Simulation summary

Sc3RhC4 (C2/m, #12)
functional: DFT-r2SCAN
absorption of a small sphere in water (400 to 700 nm): 14 μm²/μm³
absorption of a small sphere in water (700 to 1350 nm): 5.8 μm²/μm³

YCuGa3 (I-4m2, #119)
functional: DFT-r2SCAN
absorption of a small sphere in water (400 to 700 nm): 12 μm²/μm³
absorption of a small sphere in water (700 to 1350 nm): 4.7 μm²/μm³

ordered Sr0.5Ca0.5NiAs (P-3m1, #164)
functional: DFT-r2SCAN
absorption of a small sphere in water (400 to 700 nm): 31 μm²/μm³
absorption of a small sphere in water (700 to 1350 nm): 6.3 μm²/μm³

LaIn (Cmcm, #63)
functional: DFT-r2SCAN
absorption of a small sphere in water (400 to 700 nm): 17 μm²/μm³
absorption of a small sphere in water (700 to 1350 nm): 4.6 μm²/μm³

La6RuRh2Pt (R3, #146)
functional: DFT-r2SCAN
absorption of a small sphere in water (400 to 700 nm): 14 μm²/μm³
absorption of a small sphere in water (700 to 1350 nm): 5.4 μm²/μm³

Zn9In3Ga2 (Immm, #71)
functional: DFT-r2SCAN
absorption of a small sphere in water (400 to 700 nm): 4.0 μm²/μm³
absorption of a small sphere in water (700 to 1350 nm): 0.89 μm²/μm³

NbMnB (P-62m, #189)
functional: DFT-r2SCAN
absorption of a small sphere in water (400 to 700 nm): 6.8 μm²/μm³
absorption of a small sphere in water (700 to 1350 nm): 2.0 μm²/μm³

Ca5Pd2Ag2 (Cmce)
functional: DFT-r2SCAN
absorption of a small sphere in water (400 to 700 nm): 36 μm²/μm³
absorption of a small sphere in water (700 to 1350 nm): 6.7 μm²/μm³